First-principles data

formula  system  functional  remark  IP − IP_bare (each from the bulk valence band edge and averaged over both faces) [eV]
freestanding Hf0.5Zr0.5O2 membrane with (100) faces and 6 cation layers, derived from the centrosymmetric Pbcn polymorph  1 H2O adsorbed on each side of the slab per 30 Å² cell, Hf and Zr on alternating planes, indexed to a 4.9 × 5.7 × 5.2 Å bulk cell  r²SCAN+rVV10  not checked against measurements; the bare film is only metastable; sensitive to the arrangement of H  -0.76
polar o-phase (Pca21) ZrO2 (111) film with 5 layers of metal ions and vacuum on both sides  polar axis: c, adsorbate: O as peroxide, atoms added per face per cell: 1, cell area: 46 Å²  r²SCAN+rVV10  not checked against measurements; it may have no barrier to the lower form; only metastable  -0.04